Simulation summary

platinum, (311)-oriented surface, 9.5 Å film by WC (remark: doubtful: it includes the strain energy of another functional's geometry) => surface energy σ 2.17 J/m²; vs experimental value: Pt (Fm-3m): mean surface energy 2.28 J/m² (solid at melting point)
Hf1 La2 Mg1 O6 (space group R3̄, no. 148), (112̄0)-oriented surface, 8.6 Å film by BEEF-vdW (remark: doubtful: it includes the strain energy of another functional's geometry) => surface energy σ 1.13 J/m²
Nb2Ni7 (space group C2/m), (001) surface, 17.6 Å film by r2SCAN+rVV10 => surface energy σ 2.93 J/m²
Cu6 Hf1 Zr1 (space group R3̄, no. 148), (112̄0)-oriented surface, 3.7 Å film by MACE-MPA-0 (machine-learned potential) => surface energy σ 1.62 J/m²
chromium aluminium carbide (space group R3m, no. 160), (112̄0)-oriented surface, 5.6 Å film by PET-OMat-S (machine-learned potential) => surface energy σ 2.64 J/m²
MgSnO2 (space group Ama2), (100) surface, 14.5 Å film by r²SCAN => surface energy σ 0.69 J/m²
iridium (space group P6₃/mmc, no. 194), (0001)-oriented surface, 11.1 Å film by optPBE-vdW (remark: doubtful: it includes the strain energy of another functional's geometry) => surface energy σ 2.39 J/m²
SrCa2Au3 (space group P4/mmm), (101) surface, 13.8 Å film by r²SCAN => surface energy σ 0.84 J/m²
Ca1 Sr5 (space group Pmmn, no. 59), (010)-oriented surface, 6.2 Å film by r2SCAN+rVV10 => surface energy σ 0.51 J/m²
CsTlCu2Cl4 (space group I222), (010) surface, 7.9 Å film by HSE06 => surface energy σ 0.06 J/m²
B2 Mo1 Ni1 (space group P2₁/m, no. 11), (110)-oriented surface, 11.6 Å film by r²SCAN => surface energy σ 2.74 J/m²
In1 P1 Sr1 (space group Pnma, no. 62), (100)-oriented surface, 3.7 Å film by LDA => surface energy σ 0.77 J/m²